Computed values

- Zn_Al defect near the interface between amorphous Al2O3 and the amorphous InGaZnO4 beneath it, 4.9 Å into the amorphous Al2O3 from interface 2, at a site bonded to 5 O, Fermi level at the VBM of amorphous InGaZnO4, against hcp Zn and fcc Al: DFT (r2SCAN) (remark: one site in one model; not checked against measurements) ΔEf, charge state 0 5.90 eV, ΔEf, charge state -1 6.36 eV
- atomic Co adsorbed on Al/Co-terminated CoAl(110) precovered with 2.2 I per nm², in-plane cell area 0.91 nm²: optB88-vdW//rev-vdW-DF2 (remark: the same calculation in rev-vdW-DF2 missed its lab check on clean surfaces) formation energy against Co(s) 0.97 eV
- Ta(CH3O)5(NH) adsorbed on N-terminated ε-TaN(10-11): rev-vdW-DF2 (remark: this method missed its lab check) E_form (ref. Ta(s), CH4(g), H2O(g), NH3(g), H2(g)) -3.27 eV
- oxygen vacancy (V_O) in the vicinity of the Al2O3/Al0.25Ga0.75N(0001) interface, 0.8 Å into the amorphous Al2O3 from interface 1, the Ga face, (0001), of Al0.25Ga0.75N against Al2O3, at a site bonded to 2 Al + 1 Ga, Fermi level at the VBM of Al0.25Ga0.75N, against O2 molecules: DFT (r2SCAN) (remark: one site in one model; a lower structure may be missing; not checked against measurements) ΔEf, charge state +2 2.31 eV
- CH3O(ads) on CH2CHCH2-precovered Mo(321) with a CH2CHCH2 areal density of 2.7 × 10^14 cm⁻², in-plane cell area 1.11 nm²: RPBE//rev-vdW-DF2 (remark: the same calculation in rev-vdW-DF2 missed its lab check on clean surfaces; the layer rearranges into a higher form than its reference, and a lower one may exist) E_form (ref. CH4(g), H2O(g), H2(g)) 0.49 eV, ΔE_ads relative to the clean surface (positive = weaker adsorption) 0.66 eV
- oxygen vacancy near the HfSiO4/Si(001) interface, 5.6 Å into the amorphous HfSiO4 from interface 1, the upper (001) face of Si against HfSiO4, at a site bonded to 1 Hf + 1 Si, Fermi level at the VBM of Si, against O2 molecules: HISS (remark: one site in one model; not checked against measurements) ΔEf, charge state +1 6.13 eV, ΔEf, charge state 0 6.04 eV
- H interstitial near the amorphous HfO2/amorphous In2O3 interface, within amorphous HfO2, 3.4 Å off interface 1, attached to 1 O in charge state q = +1, to 2 Hf in charge state q = -1, electron chemical potential at the VBM of a-In2O3, H2 molecules as reference: HISS (remark: one site in one model; not converged with the cell's size; its depth differs with its charge; not checked against measurements) ΔEf, charge state -1 3.36 eV
- CH3CH2CH on Al-terminated Ni2Al3(10-11): r2SCAN+rVV10//rev-vdW-DF2 (remark: the same calculation in rev-vdW-DF2 missed its lab check) formation energy ΔEf with respect to gaseous CH4 and H2 1.71 eV